| Crystal | Symmetry | Case | Theory | Remark | Result |
|---|---|---|---|---|---|
| gas-phase dissociation Mg(NEtMe)(OH)⁻ → Mg(NEtMe) + OH⁻ | - | - | ωB97M-V//ωB97X-D3(BJ) | not checked against measurements | dissociation energy (T = 0 K) 3.27 eV |
| gaseous Fe(CO)3(CNMe) | - | name: tricarbonyl(methyl isocyanide)iron | ωB97M-V//ωB97X-D3(BJ) | a ground state's spin is unsure | ground-state multiplicity 3 |
| H2O on Cl- and NH-terminated β-Si3N4(0001) (6.0 and 6.0 per nm², respectively) | - | coverage 0.67 per nm², intact | r2SCAN+rVV10 | at best metastable, as a reacted form is lower in r2SCAN+rVV10 | Q_Bader(adsorbate), net -0.01 e; vacuum level shift ΔE_vac due to adsorption 0.11 eV |
| gas-phase negative ion formation via e⁻ + CoClBr2 → CoClBr + Br⁻ | - | - | ωB97M-V//ωB97X-D3(BJ) | not checked against measurements | 0 K thermochemical threshold energy -2.23 eV |
| C2H4 adsorbed on AlN(0001), with NH2 on three in four of the top Al atoms and NH3 on the rest | - | coverage 1.00 per nm², intact | HSE06-D3//r2SCAN+rVV10 | not checked against measurements; the slab has an unscreened polarization field | adsorption energy (negative if bound) -0.23 eV |
| isolated In adatom on an unsupported 1T-PtSe2 monolayer | - | - | rev-vdW-DF2 | - | preferred charge state when the Fermi level lies at the middle of the band gap 1 e |
| bare Mo(110) slab | - | C atom (in C8H13Pt; bonded to H, 2 C and Pt, and to Mo of the surface) of the adsorbed product of the step Pt(MeCp)Me3 → Pt(MeCp)Me2* + Me*, coverage 0.89 per nm² | r2SCAN+rVV10 | the product may have lower forms | r(C-H) 1.09 angstrom; lower end of the C–C bond-length range 1.54 angstrom; maximum C–C bond length 1.57 angstrom; r(C-Pt) 2.14 angstrom; C–Mo bond length to the surface 2.21 angstrom; z − z(top heavy atom of the adsorbate-free surface) 2.4 angstrom |
| MoAl4 | Cm | - | r2SCAN+rVV10//rev-vdW-DF2 | not checked against measurements | Gibbs free energy of formation at 200 °C (harmonic approximation) -0.230 eV per atom; Gibbs free energy of formation at 300 °C (harmonic approximation) -0.226 eV per atom; Gibbs free energy of formation at 400 °C (harmonic approximation) -0.222 eV per atom |